Simulation summary

r²SCAN gives LaRuRhB2 (#22) an optical reflectivity R at 450 nm of 48 %, an optical reflectivity R at 550 nm of 48 %, an optical reflectivity R at 633 nm of 46 % and an optical reflectivity R at 650 nm of 46 %.